crystal  symmetry  method  remark  highest zone-center phonon [cm-1]
NaAsF4  Cmcm  GGA-PBEsol  without LO-TO splitting  635